Q: What does RPBE give for Nb solute atom at the Σ9 (114) symmetric tilt grain boundary about the [1-10] axis in body-centred cubic Mo (1 solute atom per 0.84 nm²) (remark: only its sign in r2SCAN was checked against measurements)?
A: The change in ideal work of separation per segregant atom, Rice-Wang thermodynamic model, segregant at its most favourable site on either fracture surface (negative if embrittling) is 0.38 eV.

Task: estimate the r²SCAN result for O at the Σ13 (510)[001] STGB in fcc Cu (1 solute atom per 0.98 nm²) (remark: only its sign was checked against measurements).
Answer: Δ(2γ_int) per solute atom in the Rice-Wang model, solute in the as-cleaved position (negative = embrittling) -0.88 eV and areal change in separation energy caused by the solute, with no solute rearrangement to other sites on the fracture surface -0.14 J m⁻²